With r²SCAN, we obtain for a (100) slab of ZnCo₂Y₂ (Immm) (4.0 Å thick) a workfunction of 3.05 eV. Calculations on ordered Cd₀.₇₅Zn₀.₂₅S₀.₂₅Se₀.₇₅ (Amm2) with Stillinger-Weber (force field) yield an atomic volume of 25.6 Å³ per atom. With HSE, we obtain for Pd5HgAs (P4/mmm) an electronic DOS in a window of about ±0.4 eV centered on the Fermi energy of 0.284 states/eV per atom. Calculations on a (010) slab of CdMg₂Se₃ (Cc) (19.0 Å thick) with DFT-LDA yield an IP of 6.33 eV. Calculations on a sheet of CdI2-type VBr₂ (4 layers thick) with DFT-LDA (remark: not the ground state) yield a largest local magnetic moment (spin contribution) of 2.529 μB. Calculations on a neutral Ga interstitial in Ga5Al3P3As5 (P3m1) (48-atom cell) with GGA-PBEsol (remark: doubtful) yield a total magnetization of the cell of 0.204 μB and a largest local magnetic moment (spin contribution) of 0.011 μB. Calculations on Cr substituting for Ge in Ge2As2Te5 (P-3m1) (1 in 8) with rVV10 (remark: doubtful: the moment doesn't fit the electron count, so bands are partly filled on this k-mesh) yield a theoretical max. energy gap near EF of 0.242 eV and a theoretical HOMO-LUMO energy gap ΔEHL of 0.000 eV. With r²SCAN, we obtain for LaCuSO (R3m) a median optical excitation energy of 5.868 eV and a LaCuO₂–LaCuS₂ mixing energy (R3̄m endmembers as reference) of 38.62 meV/atom. With r²SCAN, we obtain for a (100) slab of In₄SbSe₃ (I4/mmm) (14.7 Å thick) an electronic DOS in a window of about ±0.2 eV centered on the Fermi energy of 0.347 states/eV per atom. Calculations on Y₆SiTe₃S₂ (C2/m) with rev-vdW-DF2 yield an electronic DOS in a window of about ±0.4 eV centered on the Fermi energy of 0.385 states/eV per atom. Calculations on neutral Vac_Cu in CuRh₃Y₂ (R3̄m) (24 atoms per supercell, pure elements as reference) with GGA-PBEsol yield a defect formation enthalpy ΔHf of 2.03 eV. With PET-OMat-S (machine-learned potential), we obtain for a (100) slab of USiSe (I4/mmm) (5.8 Å thick) a surface energy per unit area of 1.14 J m-2.